Calculated properties

Within r2SCAN-D4//ωB97X-D3(BJ), the gas-phase dissociative electron attachment e⁻ + Ti(MeCp)H3 → TiH3 + MeCp⁻ (remark: not checked against measurements) is found to have an E$_{th}$ (thermochemical, 0 K) of 2.45 eV.

S on Si's site next to interstitial O in diamond cubic Si (space group Fd-3m) (in its lowest form at each charge) was studied in HSE06, where its lowest eigenvalue of the elastic dipole tensor in charge state 0 (positive for lattice expansion) equals -7.6 eV, its intermediate eigenvalue of the elastic dipole tensor in charge state 0 (positive for lattice expansion) equals 1.9 eV and its highest principal component of the elastic dipole tensor, P$_{max}$ (charge state 0, positive for expansion of the host) equals 12.9 eV.

a Bi adatom on W(100) was studied in PBEsol (remark: the same calculation in r2SCAN+rVV10 missed its lab check on barriers), where its lowest hopping diffusion barrier equals 0.960 eV and its hopping diffusion barrier along the second easiest direction equals 1.231 eV.

Within HSE06, a V_N–2H complex near the Si$_{3}$N$_{4}$/Si(001) interface (within non-crystalline Si$_{3}$N$_{4}$, 0.3 Å from interface no. 1) (remark: one site in one model; the carrier is trapped on other atoms nearby; the defect moves or rebonds away from this site; the passivant doesn't stay bonded at the defect; a nearby site is lower; a lower state of another sort isn't counted; includes a wider rearrangement of the stack; not checked against measurements) is found to have a −ΔE for the capture of 2 free H atoms, with q = 0 before and after capture of 6.38 eV.

Within HSE06 on r2SCAN geometries, a Ga atom (bonded to 5 O; 3.27 Å from the defect) at an O vacancy holding two H (charge 0; as two H on metals; the missing O was bonded to 3 Ga; nearest metals Ga at 1.9 Å, Ga at 2.2 Å, Ga at 2.6 Å, Ga at 2.7 Å and Ga at 2.9 Å) in non-crystalline Ga$_{2}$O$_{3}$ (remark: such values missed their lab check; a learned potential made the glass) is found to have a ⁷¹Ga QCC (C_Q) of 12.1 MHz.

Within rev-vdW-DF2, Ir(CH2CHCHCH2)Cp adsorbed on Ir(211) precovered with 1.6 (Cp) per nm² (A = 1.82 nm²) (remark: this method missed its lab check on clean surfaces) is found to have a formation energy (against Ir(CH2CHCHCH2)Cp(g)) of -3.80 eV and a change in E$_{ads}$ with respect to the pristine surface (positive = less strongly bound) of 0.66 eV.

a perovskite BaTiO$_{3}$ supercell of 8 formula units with 2 Ti replaced by In and 1 O removed (most stable configuration found, fully relaxed, P1 symmetry, pseudocubic a ≤ b ≤ c, clamped single-domain values at 0 K) was studied in PBEsol (remark: the same calculation in r2SCAN+rVV10 missed its lab check; the cell is polar, so this may be a frozen ferroelectric's response), where its mean static relative permittivity equals 32.0, its ε$_{s}$ along a equals 31.1, its static dielectric constant along b equals 31.2 and its static permittivity ε$_{c}$ equals 33.7.

Within r2SCAN, cleavage through a sheet of Ag on Cu sites in the (111) plane of cubic Cu (space group Fm$\bar{3}$m) (Γ_Ag = 6.03 nm⁻² (1 per 3 primitive 2D cells), cell charge q = 0, cut between atomic planes spaced by 2.06 Å, post-cleavage state with Ag on the geometry-optimized surface) is found to have a partial charge on silver from Bader analysis of -0.11 e, a shortest silver-copper distance of 2.559 angstrom and an Ag height above the topmost host atom of 0.40 angstrom.

Within r2SCAN, Ga vacancy near the pseudomorphic Al$_{0.25}$Ga$_{0.75}$N/GaN(0001) interface (Al$_{0.25}$Ga$_{0.75}$N side of interface 2, which is the N-polar (000$\bar{1}$) face of GaN, 3.5 Å in, 4 N nearest neighbours) (remark: one site in one model; a broken-symmetry spin state; the same calculation in HSE06 missed its lab check) is found to have a U_eff (q = 0) of 0.93 eV.

An In atom (with a share of the trapped electrons; neighbours O at 2.13, 2.13, 2.23 and 2.33 Å; nearest metal In at 2.85 Å; 3.5 Å from the defect) at interstitial H (charge -1; as a hydroxyl; nearest metals Zn at 2.5 Å, In at 2.6 Å, In at 2.9 Å, In at 2.9 Å and In at 3.0 Å) in non-crystalline In-Zn oxide of metal composition In:Zn = 5:1 was studied in LAK on r2SCAN geometries (remark: such values missed their lab check, which had only other elements; a learned potential made the glass; it may ionize in a larger cell; metals trap two of the electrons, and in HSE06 such forms are almost never as stable as charge +1; the sign means little, as η is near 1), where its ¹¹⁵In NMR quadrupolar coupling parameter C_Q equals -237 MHz and its η (EFG) equals 0.90.

A Ga atom (bonded to 4 O; 2.86 Å from the defect) at an O vacancy holding one H (charge +1; as H on metal; the missing O was bonded to 2 Ga and 1 Zn; nearest metals Ga at 1.7 Å, Zn at 2.0 Å, Ga at 2.9 Å, Zn at 3.1 Å and Ga at 3.4 Å) in non-crystalline Ga-Zn oxide of metal composition Ga:Zn = 1:5 was studied in r2SCAN (remark: not checked against measurements; a learned potential made the glass; without the cell's charged background, about 0.2 eV higher per unit of positive charge; with the core hole its sign may differ), where its Ga 1s XPS binding energy shift (initial-state approximation) referenced to the mean of all Ga sites in the defect-free film equals 0.71 eV and its ΔE$_{B}$(Ga 1s, initial state) with respect to the same site in the defect-free cell equals 0.69 eV.

WPt2 (space group Immm) was studied in LAK (remark: not checked against measurements), where its product of bulk resistivity and electron mean free path for current along a, with constant mean free path equals 5.13 ×10⁻¹⁶ Ω m², its b-axis ρ₀λ figure of merit in the constant-mean-free-path approximation equals 11.2 ×10⁻¹⁶ Ω m², its product of bulk resistivity and electron mean free path for current along c, with constant mean free path equals 20.7 ×10⁻¹⁶ Ω m² and its orientation-averaged ρ₀λ figure of merit in the constant-mean-free-path approximation equals 9.02 ×10⁻¹⁶ Ω m².

interstitial H near the interface of orthorhombic HfO2(100) on amorphous SiO2 (4.0 Å into the orthorhombic HfO2 from interface 2, bonded to 1 O at charge +1, bonded to 3 Hf at charge -1) was studied in HSE06 (remark: one site in one model), where its net magnetic moment (spin only) in charge state +1 equals 0.00 μB, its closest-neighbor bond length of the H atom, to O, charge state +1 equals 0.966 angstrom and its IAO charge of the H atom, charge state +1 equals 0.36 e.

AlP (F-43m) with Se on 1.56% of the P sites (3.8×10²⁰ cm⁻³) (periodic array of neutral dopants, at the undoped r2SCAN lattice, no spin-orbit coupling) was studied in HSE06 on r2SCAN geometries (remark: this method missed its lab check), where its calculated change in E$_{g}$ on adding as many electrons to the undoped host in jellium equals -0.024 eV, its optical mass of the pristine host at the same free-electron density with compensating jellium equals 0.371 m₀ and its unscreened free-carrier plasma energy of the undoped crystal with as many electrons and a uniform neutralising background equals 1.19 eV.

the reaction Cu(hfac)2* → Cu(hfac)* + hfac* on Al/Cu-terminated θ-CuAl2(101) (hfac: hexafluoroacetylacetonate) was studied in harmonic transition-state theory on RPBE//rev-vdW-DF2 (remark: a bond is so stretched that an adsorbate may be little more than its pieces; the program warned about an electronic state; it probably has a faster way to split; no saddle was found on the path; further bonds break past the saddle), where its log10 of the rate constant of the forward reaction in s⁻¹ at 200 °C equals 11.3, its log10 of the rate constant of the forward reaction in s⁻¹ at 300 °C equals 11.7 and its log10 of the rate constant of the forward reaction in s⁻¹ at 400 °C equals 12.0.

The etch step CH2F2(g) → CH2 (on 1 N) + 2 F (each on 1 Al), with the surface's Al-N formed, and Al-N parted (CH2F2 breaking its C-F bond) on clean AlN(10$\bar{1}$0) (in-plane cell area of 0.93 nm²) was studied in r2SCAN+rVV10 (remark: crowded by its periodic images), where its zero-point energy correction to the barrier relative to the adsorbed reactant equals -0.06 eV, its ZPE correction to E$_{TS}$ (referenced to the separated reactants) equals -0.02 eV, its zero-point vibrational energy (ZPVE) correction to the pre-reaction adsorption energy equals 0.03 eV and its vibrational zero-point correction to the product energy with respect to the infinitely separated reactants equals -0.01 eV.

A Tc-for-Ti substitution in antiferrodistortive SrTiO$_{3}$ (-1 charge state, total spin 1, close to C2h) was studied in PBEsol on HSE06 geometries (remark: some of the distortion may be the host's own), where its total oxygen spin population equals 0.50 electrons, its total strontium spin population equals 0.01 electrons, its total technetium spin population equals 1.37 electrons and its total titanium spin population equals 0.12 electrons.

The etch step (*Ge)2(*GeI)GeI + I(g) → (*Ge)2GeI2 + *GeI• (I• breaking the Ge-Ge dimer bond) on Ge(100)-(2×1) surface with every surface dimer terminated by one I per atom (cell area 1.28 nm²) was studied in r2SCAN+rVV10 (remark: a ligand bridges two atoms, which the equation doesn't show; other bonds change too; the product isn't quite the equation's; without the halogen atom's spin-orbit coupling), where its zero-point contribution to the reaction energy, referenced to the separated reactants and taken to the product equals 0.00 eV.

the reactant complex of the gas-phase reaction MoH2Cp2 + SiH(OSiH3)3 → MoH(Si(OSiH3)3)Cp2 + H2 (singlet; second reactant: a molecular model of a hydride; surface modeled: silica) was studied in r2SCAN-D4//ωB97X-D3(BJ) (remark: not checked against measurements), where its 298 K enthalpy referenced to the isolated reactants equals -26.2 kJ mol⁻¹.

A surface Zr atom (bonded to 7 O, and to O of the adsorbate; 1.7 Å below the adsorbate-free surface's top heavy atom) beside intact adsorbed Si(nPr)(OMe)3 on hydroxylated monoclinic ZrO2(-111), with 4.5 bridging OH per nm² (coverage 0.75 per nm²) was studied in HSE06 ΔSCF on r2SCAN+rVV10 geometries (remark: its lab check passed, but had no case like this; its calibration, in a metal, may not carry over; a bond of the surface opens; less sure for a transition metal in a compound), where its binding energy E$_{b}$ of the zirconium 3d5/2 level with respect to the vacuum level of the surface without adsorbates (calibrated to one measured line) equals 186.47 eV.

Within PBE0-D3(BJ)/SMD//B3LYP-D4, the aqueous cleavage of the Si-O bond of Si(OH)2-O in the ring Si(OH)2O(SiH2O) (a cluster model of strained SiO2) by water (3 further explicit waters, in pure water, associative path) (remark: this method missed its lab check; no saddle was found, so a constrained structure stands in for it) is found to have a relative Gibbs energy of TS3 (Si-O scission, 25 °C, separated reactants = 0) of 26.3 kJ mol⁻¹.

the gas-phase ligand exchange WH2Cp2 + Al(C2H5)3 → WH(C2H5)Cp2 + AlH(C2H5)2 was studied in r2SCAN-D4//ωB97X-D3(BJ) (remark: not checked against measurements), where its enthalpy of activation at 298 K (singlet pathway, from separated reactants) equals 139.2 kJ mol⁻¹.

Within G0W0@ωB97X-D3(BJ)//ωB97X-D3(BJ), gaseous AlMe(NEt2) (name: (diethylamido)(methyl)aluminium) (remark: not checked against measurements) is found to have a binding energy of occupied level 7 counted down from the HOMO, degenerate levels counted once of 12.2 eV, a binding energy of occupied level 8 counted down from the HOMO, degenerate levels counted once of 12.8 eV, a binding energy of occupied level 9 counted down from the HOMO, degenerate levels counted once of 13.0 eV, a binding energy of occupied level 10 counted down from the HOMO, degenerate levels counted once of 13.5 eV, a binding energy of occupied level 11 counted down from the HOMO, degenerate levels counted once of 13.8 eV and a binding energy of occupied level 12 counted down from the HOMO, degenerate levels counted once of 14.0 eV.

Within RPBE on r2SCAN+rVV10 geometries, one Re atom on free-standing pristine monolayer 1T-PtS2 (remark: not checked against measurements; assumes that the spin changes freely; at its deepest site the atom has taken the place of one Pt, which it pushed off) is found to have an activation energy for penetration of the sheet from its lowest-energy site of 1.73 eV.